First-principles data

TaN (P-62m, hexagonal), ε-phase, [2-1-10] tension, all other stress components relaxed by DFT-r2SCAN -> shortest Ta-N distance (among the unstrained crystal's neighbours, at the highest stress) 2.04 Å, longest Ta-N distance (among the unstrained crystal's neighbours, at the highest stress) 2.52 Å